First-principles data

crystal, symmetry, system, method, vacuum work function [eV]
Sc2WOs3, #164, (11-20) slab, DFT (r2SCAN), 4.4
Co2ZnGa4Ge, #2, "(1 1 1) slab, no spin", r²SCAN+rVV10, 4.4
AcCuSb2, I4/mmm, (107) surface, DFT (PBEsol), 3.8
Mg3Zr2Bi3, #193, (10-10) slab, r²SCAN+rVV10, 3.5
TiAl2Si, #131, (1 1 2) slab, DFT (r2SCAN), 4.2
Li2AuAl, F-43m, (110) surface, DFT (r2SCAN), 3.9
ScNi4Si, #65, "(1 3 1) slab, no spin", DFT (PBEsol), 4.5
Pt2CuB, #62, (1 0 2) slab, DFT (r2SCAN), 5.2